First-principles data

We ran r2SCAN meta-GGA on Lu11Y12ZrO26(O2)11 (P1) and found that its modulus of elasticity in shear is 64 GPa and its modulus of elasticity is 171 GPa.